First-principles data

YSc3InN5 (Cm), neutral Sc vacancy (site 3 of 3), 30-atom cell, from the pure elements by GGA-PBE (remark: doubtful: it includes the strain energy of another functional's geometry) -> formation energy 8.97 eV
SrIr2 (Fd-3m, No. 227), N_i^0 center, Sr-rich limit, 24-atom supercell by GGA-PBEsol -> formation energy 0.12 eV